Crystal  Symmetry  Case  Method  Average transverse strain [%]
tetragonal BaCdAsF  P4/nmm, #129  -1.5% axial strain in the [001] direction  DFT (PBEsol)  0.411
tetragonal CaWO4  -  -1.5% axial strain in the [001] direction  DFT (r2SCAN)  0.341
tetragonal NpCuPO  P4/nmm, #129  +1.6% axial strain in the [001] direction  DFT (PBEsol)  -0.480
tetragonal Cs2KSnOF5  I4mm, #107  -0.8% axial strain in the [110] direction  hybrid DFT (HSE06)  0.228